Formula, Symmetry, Method, Remark, Heat of formation [eV atom⁻¹], experiment
Cd3Hg9S10Se2, Pm, GGA-PBEsol, -, -0.28, -
Ba6SiGeO2, I-42m, HSE06 hybrid DFT, -, -1.34, -
Cu6InO8, Fm-3m, SevenNet-l3i5 (machine-learned potential), -, -0.76, -
eta-AuSn4, Ccce, DFT-LDA, doubtful: it includes the strain energy of another functional's geometry, -0.08, AuSn4 (phase not stated): formation enthalpy = -9.25 kcal/mol (298.15 K)
ZrCuGe, P4/nmm, GGA-PBEsol, -, -0.66, -
Ca2SnTe3, Immm, r2SCAN+rVV10+SOC, doubtful: it includes the strain energy of another functional's geometry, -1.34, -
HfTa4Sb4, I4/m, MS1, doubtful: it includes the strain energy of another functional's geometry, -0.20, -
Y2RhAl8, P4/mmm, r2SCAN meta-GGA, -, -0.59, -